| Compound | Symmetry | System | Method | Remark | Result |
|---|---|---|---|---|---|
| S-decorated Σ9 [1-10] (221) symmetrical tilt GB in CsCl-type RuAl (S on Al sites) | - | 1.25 solute atoms per nm² | DFT (PBEsol) | not checked against measurements | minimum E_seg with respect to an equivalent bulk RuAl site (negative if bound) -0.81 eV |
| elementary step Mo(NH3)F4* → MoF4* + NH3* on the Mo/N termination of β-Mo2N(001) | - | - | harmonic transition-state theory on rev-vdW-DF2 | this method missed its lab check on barriers; the barrier may be too low, as DFT didn't follow the whole path | log10 of the forward rate constant in s⁻¹ at 200 °C 2.2; log10 of the forward rate constant in s⁻¹ at 300 °C 4.0; log10 of the forward rate constant in s⁻¹ at 400 °C 5.2 |
| RhH(PF3)4* on Rh(111) | - | - | r2SCAN+rVV10//rev-vdW-DF2 | the same calculation in rev-vdW-DF2 missed its lab check; an adsorbed state has a lower form, perhaps behind a barrier; the slab's lower magnetic state isn't used | E_ad (negative = bound) -2.22 eV; E_form using solid Rh and HF, PH3 and H2 gases as references -10.58 eV |
| YRh2B2C | I4/mmm, No. 139 | r2SCAN structure | r2SCAN + spin-orbit coupling + Boltzmann transport with a constant relaxation time | the same calculation in r2SCAN missed its lab check on Hall coefficients for a constant mean free path | ordinary Hall coefficient R_0 at 295 K in a weak field parallel to a (negative for electron-like carriers) 2.20 ×10⁻¹⁰ m³/C; R_H (ordinary, B → 0, B ∥ c, T = 295 K, negative if electron-like) 1.65 ×10⁻¹⁰ m³/C; directionally averaged low-field Hall coefficient R_0 at T = 295 K 2.02 ×10⁻¹⁰ m³/C |